formula & symmetry & system & method & remark & result \\
\hline
hydroxylated α-cristobalite SiO2(101) (single silanols, 4.9 OH/nm²) & - & band of the torsion of OH bonded to Si (mixed with the Si-O stretch of OH bonded to Hf and Si; bend of OH bonded to Hf; one mode per cell) at the reacting site after the step O-HfCl3* + H2O → O-HfCl2(OH)* + HCl (earlier: HfCl4 binds at O-H and loses Cl as HCl), 1.6 nm² surface cell & rev-vdW-DF2 & such values missed their lab check in r2SCAN+rVV10; the product may have lower forms & harmonic frequency ω 792 cm⁻¹ \\
(2×1)-reconstructed Si(100) surface with each dimer atom capped by a single H & - & band of the C-H stretch of CH bonded to two C and Hf (5 modes per cell) at the reacting site after the step Si-H* + HfCp(NMe2)3 → Si-Hf(C5H5)(NMe2)2* + HNMe2, 1.2 nm² surface cell & rev-vdW-DF2 & the product may have lower forms & intensity-weighted mean harmonic frequency 3133 cm⁻¹ \\
β-Si3N4(0001) covered with NH2 (6.0 nm⁻²) and NH (6.0 nm⁻²) & - & band of the antisymmetric C-H stretch of CH3 bonded to N (the highest in wavenumber of 3 such; one mode per cell) at the reacting site after the step N-H* + HfCp(NMe2)3 → N-Hf(C5H5)(NMe2)2* + HNMe2, 1.5 nm² surface cell & r2SCAN+rVV10 & such values missed their lab check in r2SCAN+rVV10; the product may have lower forms & harmonic frequency ω 3098 cm⁻¹; Morse-corrected vibrational frequency 2970 cm⁻¹; harmonic frequency of the deuterated isotopologue (D replacing H) 2290 cm⁻¹ \\
monoclinic HfO2 & #14 & complex of a N interstitial defect and Si at the Hf position, charge +1, C1 symmetry, local vibrational mode: the highest of 4 & HSE06 at r2SCAN's lattice & its lab check passed, but had no case like this & harmonic frequency ω 1085 cm⁻¹ \\